| Compound | Symmetry | System | Theory | Remark | Calculated band-gap energy [eV] |
|---|---|---|---|---|---|
| In$_3$Pd$_4$ | R$\bar{3}$, No. 148 | +1.5% uniaxial strain parallel to [1$\bar{1}$00] | HSE06 hybrid DFT | - | 0.00 |
| AlGa$_3$Zn$_2$O$_8$ | R$\bar{3}$m, No. 166 | +5.4% shear, axes [1$\bar{1}$00] and [0001] | DFT (PBEsol) | - | 2.72 |
| GaAlNSb | Cm | Cm order with 50% unlike pairs | DFT (PBEsol) | doubtful: a label or description may not fit the structure that was computed | 0.00 |
| WNbGe$_2$Si$_2$ | C2/m, No. 12 | biaxially strained by -0.8% in the (001) plane | DFT (PBEsol) | - | 0.00 |